Task: estimate the r²SCAN result for PrGaTe2 (P21/m).
Answer: volume 29.2 Å³ per atom

Q: What does r²SCAN give for Y3Pt (Pnma)?
A: The volume is 28.1 Å³ per atom.

Q: What does r²SCAN give for DyZnAsO (P4/nmm, tetragonal)?
A: The volume is 17.1 Å³ per atom.

Task: estimate the r²SCAN result for Sc3RuB7 (Cmcm).
Answer: volume 10.2 Å³ per atom

Q: What does r²SCAN give for Ca4Cu (C2/m, monoclinic)?
A: The volume is 34.8 Å³ per atom.

Task: estimate the r2SCAN+rVV10 result for SmAg3Te3 (R-3, rhombohedral).
Answer: volume 27.5 Å³ per atom

Q: What does r²SCAN give for La3Sc5O12 (Ia-3d, cubic)?
A: The volume is 14.2 Å³ per atom.

Task: estimate the r2SCAN+rVV10 result for Ti2MoZn (P4/mmm).
Answer: volume 15.5 Å³ per atom

Task: estimate the HSE06 result for TlBaIO6 (P312).
Answer: volume 16.7 Å³ per atom

Q: What does r2SCAN+rVV10 give for SnTe3 (P4/mmm, tetragonal)?
A: The volume is 31.8 Å³ per atom.

Q: What does PBEsol give for CaTaN2 (R-3m)?
A: The volume is 11.8 Å³ per atom.

Q: What does r²SCAN give for Y6NiSi2S14 (P3, trigonal)?
A: The volume is 20.6 Å³ per atom.